* single Sb adatom on the Zr(0001) surface: DFT-PBEsol (remark: the same calculation in r2SCAN+rVV10 missed its lab check on barriers) activation energy for adatom hopping along the easiest direction 0.150 eV
* m-ZrO<sub>2</sub>, Ni replacing Zr, charge -1, spin 1/2, about C1 symmetry, nucleus: O with 3 Zr at 2.13 to 2.39 Å and 1 Ni at 2.19 Å, 2.19 Å from the atom with the most spin: DFT-HSE06 ¹⁷O A-tensor eigenvalue of smallest magnitude -4.29 MHz, oxygen-17 hyperfine interaction tensor eigenvalue with the middle absolute value -8.68 MHz, principal component of A(¹⁷O) with the largest absolute value -9.17 MHz, core-polarization contribution to the ¹⁷O isotropic hyperfine coupling constant -2.13 MHz
* hydrogenated amorphous carbon (a-C:H) with 36% H (modelled as C96H54), reaction C=C + NH3 → C(NH2)-CH of one molecule with one C=C bond, at one 1.36 Å bond picked for a low transition state, with the attacked C bonded to 3 C, and the double bond's other C to 3 C at angles of 117° and 124° to the bond, with the molecule beside it, before it reacts: r2SCAN+rVV10 (remark: the glass is a bond-switching model) distance from the attacked C to the double bond's other C 1.35 Å, distance between the attacked C and the N of the molecule 2.72 Å, distance between the N of the molecule and the transferred H 1.02 Å, distance from the double bond's other C to the transferred H 2.96 Å
* amorphous In-Ga-Zn oxide (In:Ga:Zn = 3:2:1), O atom (neighbours Ga at 1.88 Å (which has 4 O), Zn at 2.07 Å (4 O), In at 2.10 Å (4 O), Zn at 2.49 Å (5 O); 2.48 Å from the defect) at an O vacancy (charge +2; the missing O was bonded to 1 In, 1 Ga and 2 Zn; nearest metals In at 2.2 Å, Zn at 2.3 Å, Ga at 2.5 Å, Zn at 2.6 Å and In at 3.6 Å): r2SCAN with a full core hole (remark: such values missed their lab check; a learned potential made the glass; includes a lasting rearrangement of the glass) O K-edge XAS onset shift vs. the same atom in the defect-free structure -0.05 eV, O K-edge XANES centroid shift (same atom, with defect minus without) -0.39 eV
* gaseous OtBu, name: tert-butoxyl radical: G0W0@ωB97X-D3(BJ)//ωB97X-D3(BJ) (remark: not checked against measurements) vertical ionization energy from occupied level 7 (counted from the HOMO, degenerate levels as one) 13.5 eV, vertical ionization energy from occupied level 8 (counted from the HOMO, degenerate levels as one) 13.6 eV, vertical ionization energy from occupied level 9 (counted from the HOMO, degenerate levels as one) 13.6 eV, vertical ionization energy from occupied level 10 (counted from the HOMO, degenerate levels as one) 14.4 eV, vertical ionization energy from occupied level 11 (counted from the HOMO, degenerate levels as one) 14.7 eV, vertical ionization energy from occupied level 12 (counted from the HOMO, degenerate levels as one) 15.5 eV
* TiN(001)/m-ZrO<sub>2</sub>(010)/TiN(001) stack with 5.5 extra O atoms per nm², Mg on Zr's site (3.2 Å into the monoclinic ZrO2(010) from the electrode's outer plane; nearest its centre are Mg at 0.0 Å, O at 2.0 Å and O at 2.0 Å) in a stack: PBEsol on r2SCAN geometries (remark: atoms' shifts narrowly missed their lab check; one small model of the interface; includes a wider rearrangement of the stack) defect-induced N 1s core-level binding-energy shift without final-state effects, for an individual atom 3.5 Å from the defect centre -0.24 eV, defect-induced Zr 3d core-level binding-energy shift without final-state effects, for an individual atom 3.6 Å from the defect centre -0.17 eV, defect-induced O 1s core-level binding-energy shift without final-state effects, for an individual atom 3.6 Å from the defect centre -0.08 eV
* Ga vacancy with added 2 H near the interface of pseudomorphic Al0.25Ga0.75N on GaN(0001), 4.2 Å into the Al0.25Ga0.75N from interface 1, the Ga face, (0001), of GaN against Al0.25Ga0.75N: DFT-r2SCAN (remark: one site in one model; not checked against measurements) binding energy (positive if bound) relative to 2 separate atoms of interstitial H 5.0 Å into the Al0.25Ga0.75N (Fermi level at mid-gap of GaN) 7.08 eV, binding energy (positive if bound) relative to 2 separate atoms of interstitial H 5.0 Å into the Al0.25Ga0.75N (Fermi level at the CBM of GaN) 7.15 eV
* Ni1 Si1 (Pnma, no. 62), tungsten atoms randomly occupying nickel lattice sites, defect-to-lattice-site ratio 6.2:100, corresponding to 12% of the nickel positions: DFT-PBEsol (remark: a cell changed shape, which a film might not allow) typical nearest-neighbor distance d(W–W) 3.39 Å, typical separation of W from its nearest Ni neighbour 2.69 Å, typical separation of W from its nearest Si neighbour 2.42 Å, typical nearest-neighbor distance d(Ni–Ni) 2.65 Å, typical separation of Ni from its nearest Si neighbour 2.27 Å, typical nearest-neighbor distance d(Si–Si) 2.59 Å
* elementary step CNH* → NH* + C* on RuAl(110) with mixed Al/Ru termination: optB88-vdW//rev-vdW-DF2 (remark: not checked against measurements) reaction energy at infinite separation of the adsorbed species -0.60 eV
* homogeneous gas-phase protolytic reaction between VOCl<sub>3</sub> and HCOOH producing VO(HCOO)Cl<sub>2</sub> and HCl: ωB97M-V//ωB97X-D3(BJ) (remark: this method missed its lab check on transition metals' reaction enthalpies) heat of reaction ΔH at 298 K 19.9 kJ mol⁻¹, ΔG of reaction at 100 °C and 1 bar 29.1 kJ mol⁻¹, ΔG of reaction at 200 °C and 1 bar 31.4 kJ mol⁻¹, ΔG of reaction at 300 °C and 1 bar 33.7 kJ mol⁻¹, ΔG of reaction at 400 °C and 1 bar 35.8 kJ mol⁻¹
* the gas-phase protolysis PtF6 + HI → PtF5I + HF: PBE0-D3(BJ)//ωB97X-D3(BJ) (remark: the same calculation in ωB97M-V missed its lab check on transition metals' reaction enthalpies; strong spin-orbit coupling is left out) heat of reaction ΔH at 298 K -187.1 kJ mol⁻¹
* the reactant complex of the gas-phase ligand exchange CoCl2 + SiH3N(CH3)2 → Co(N(CH3)2)Cl + SiH3Cl, quartet: PBE0-D3(BJ)//ωB97X-D3(BJ) (remark: not checked against measurements) enthalpy change from the free reactants at 298 K -114.3 kJ mol⁻¹
* Ge(111), with one H on each top Ge atom, etch step (*Ge)3GeBr + HF(g) → (*Ge)2GeBrF + *GeH (HF breaking the Ge-Ge back bond), 1.25 nm² cell: r2SCAN+rVV10 (remark: not checked against measurements) adsorption energy before reaction (negative if bound) -0.29 eV, reaction energy from the separated reactants to the product 0.58 eV
* surface reaction CH<sub>3</sub>O_ads → CH<sub>3</sub>_ads + O_ads on HfN(100), Hf/N termination: rev-vdW-DF2 (remark: this method missed its lab check) activation barrier relative to the adsorbed reactant 1.99 eV
* C dangling-bond defect with three C back-bonds near the SiO<sub>2</sub>/diamond(111) interface, 0.7 Å into the diamond from interface 1, total charge 0, reaction: C• + HF → C-F + H: LC-ωPBE (remark: one path at one site in one model; not checked against measurements) ΔE‡ (forward) 3.44 eV, reverse reaction barrier 1.36 eV, total-energy change from initial to final state 2.08 eV
* decomposition of Si<sub>3</sub>H<sub>8</sub>* to SiH<sub>3</sub>SiH<sub>2</sub>* + SiH<sub>3</sub>* on t-MoSi<sub>2</sub>(112) with Si termination and a precoverage of 14.5 F/nm², lateral cell area: 1.24 nm²: RPBE//rev-vdW-DF2 (remark: the surface itself rearranges; the layer rearranges into a lower form than its reference; the layer has a lower arrangement that the search missed; counts from the reactant's rearranged layer; may include a further rebuilding of the surface; no saddle, and the path may rise further; the reactant is unbound in this method, so this means little) barrier along the proposed path, relative to the adsorbed reactant 2.49 eV
* amorphous In-Ga-Zn oxide (In:Ga:Zn = 1:3:6), O atom (bonded to 1 Ga and 3 Zn at 1.85 to 2.08 Å), defect-free, quenched sample 5: r2SCAN with semicore states (remark: such values missed their lab check; a learned potential made the glass) NQCC C_Q for ¹⁷O -3.46 MHz
* third transition state in the aqueous cleavage of the Si-C bond of SiF3-CH2F (a cluster model of a low-k film, as made or after a plasma) by HF2⁻, 3 further explicit waters, etchant at 1 mol/L, associative path; at this point: Si-C breaks and 2 H transfers: B3LYP-D4/C-PCM interatomic distance r(Si-C) for the bond to the departing group 2.318 Å, imag. freq. (abs. value) 1288 cm⁻¹
* Ta (Im-3m), N trapped at a vacancy, vacancies in equilibrium, under 1 bar of N2, if no compound forms: r2SCAN+rVV10 on rescaled r2SCAN geometries (remark: not checked against measurements; beyond the dilute limit, so only a formal value) log10 of the nitrogen solubility (atoms per host atom) at 100 °C -0.2, log10 of the nitrogen solubility (atoms per host atom) at 400 °C -1.5
* (101) surface of α-cristobalite SiO<sub>2</sub> with 4.9 Q³ silanols/nm², band of the skeletal bend at CH bonded to two C and Mg (the lower in wavenumber of 2 such; 2 modes per cell) at the reacting site after the step O-SiMe3* + MgCp2 → O-Mg(C5H5)* + Si(C5H5)Me3 (earlier: SiMe3(NMe2) binds at O-H and loses NMe2 as HNMe2), A<sub>cell</sub> = 1.6 nm²: DFT-PBEsol (remark: not checked against measurements; the product may have lower forms) per-cell infrared absorption intensity for light polarized normal to the surface 0.4 km/mol
* Y segregant at the Al-terminated Cu(111)/α-Al<sub>2</sub>O<sub>3</sub>(0001) coincidence interface, most favorable segregation site, 1 solute per 0.72 nm², supercell with 13:4 surface cells, rotation angle 13.9°, in-plane strains in Al<sub>2</sub>O<sub>3</sub> of -4.2% and -4.2%: DFT-r2SCAN (remark: an idealized interface, with no sites tried inside the Al2O3; a lower, rearranged form isn't counted) shortest Y-O distance from the solute 2.39 Å, shortest Y-Cu distance from the solute 2.88 Å, shortest Y-Al distance from the solute 3.01 Å, q<sub>Bader</sub> of the Y solute 1.83 e, V<sub>Voronoi</sub> of the Y solute 15.2 Å3
* zincblende Si<sub>0.5</sub>Ge<sub>0.5</sub>, Ga–O complex (Ga<sub>Si</sub>–O<sub>i</sub>), an ordered alloy, charge -1, Cs symmetry, local vibrational mode: the 2nd highest of 3: HSE06 at r2SCAN's lattice harmonic wavenumber for a supercell of 64 lattice sites with single-k-point sampling 508 cm⁻¹
* the reaction CH3CH2I* → C2H5* + I* on Ir(111) precovered with 7.8 Cl per nm², 1.03 nm² cell: r2SCAN+rVV10//rev-vdW-DF2 (remark: the same calculation in rev-vdW-DF2 missed its lab check on clean surfaces' barriers; the barrier may be too high, as the path starts above the reactants' lowest state; the layer rearranges into a higher form than its reference, and a lower one may exist; the search may have missed a lower arrangement of the layer; a lower path, on which other bonds change too, may exist) activation barrier relative to the adsorbed reactant 1.87 eV, transition-state level on the energy profile, with the gas-phase reactant as zero 1.27 eV, transition-state destabilisation relative to the clean surface, both energies referenced to the gas (positive = less stable) 2.47 eV
* Mo3 Si1 (Pm-3n, no. 223), one Br atom captured by the Si monovacancy, bromine absorbed from gaseous Br<sub>2</sub> at a site bordered by 12 Mo, counting the cost of creating the vacancy by moving one Si to its elemental phase: PBEsol on rescaled r2SCAN geometries (remark: not checked against measurements) dissolution energy neglecting zero-point vibrations 5.08 eV, solution energy E<sub>sol</sub> with r²SCAN ZPE 5.09 eV